DFT results

| Compound | System | Functional | Remark | Activation energy from the adsorbed reactant [eV] |
|---|---|---|---|---|
| reaction MoCp(CO)(NO)* → Mo(CO)(NO)* + (Cp)* on Mo(321) | - | r2SCAN+rVV10//rev-vdW-DF2 | the same calculation in rev-vdW-DF2 missed its lab check; the barrier may be too low, as DFT didn't follow the whole path; the saddle is mainly another motion than the bond's breaking | 0.20 |
| *HCO → *CH + *O over Ru(10-15) | - | RPBE//rev-vdW-DF2 | - | 0.48 |
| reaction Rh(acac)* → Rh* + acac* on Rh(211) | acac: acetylacetonate | rev-vdW-DF2 | this method missed its lab check | 0.54 |
| *AlF2 → *AlF + *F over Ir(111) | - | RPBE//rev-vdW-DF2 | - | 1.26 |